DFT results

With r²SCAN+U, we obtain for Ni₂MnO₄ (Cmmm) a heat of formation of -1.5 eV atom⁻¹. With DD-r²SCANH with spin-orbit coupling, we obtain for LaSiBO₅ (P3₁21) an offset of the lowest direct gap above the band gap computed with DD-r²SCANH of 0.00 eV.